DFT results

Task: estimate the r2SCAN result for Pb2TiVO6 [I4mm].
Answer: calculated band gap E<sub>g</sub> 1.32 eV

Q: What does PBE give for AcSc<sub>2</sub>LaO<sub>6</sub> [Pmc2<sub>1</sub>]?
A: The volume is 13.8 Å3/atom.

Q: What does r²SCAN+rVV10 give for HfCuRbTe<sub>3</sub> [P2<sub>1</sub>/m]?
A: The volume is 30.8 Å3/atom.

Task: estimate the r²SCAN+U result for FeNiBr<sub>2</sub>Cl<sub>2</sub> [Imma].
Answer: maximum local magnetic moment 3.60 μ_B, magnetization 0.00 T and energy of the lowest non-ferromagnetic order relative to the ferromagnetic state -1.5 meV per magnetic atom

Q: What does r2SCAN give for Sn<sub>2</sub>TlRbPo<sub>6</sub> [P1]?
A: The formation energy per atom is -0.26 eV atom⁻¹.

Task: estimate the r2SCAN result for PtCo<sub>7</sub> [Fmm2].
Answer: ΔE vs. competing phases 50 meV/atom and DOS at E<sub>F</sub> 0.78 per eV per atom

Q: What does r2SCAN give for IrNiSr<sub>2</sub>O<sub>6</sub> [I4/m]?
A: The density is 7.20 g/cm³, the ΔE vs. competing phases is -33 meV/atom and the energy of cohesion is 5.18 eV atom⁻¹.

Q: What does HSE06 give for Ba3PdSe5 [P21/m]?
A: The calculated E<sub>g</sub> (direct) is 1.56 eV.